Calculated properties

vdW-DF-cx predicts that HfTiZrNi4Si4 (#44) (remark: doubtful: it includes the strain energy of another functional's geometry) has an energy of mixing from Hf2ZrNi4Si4 and Ti2ZrNi4Si4 in the Immm structure of 4.843 meV/atom.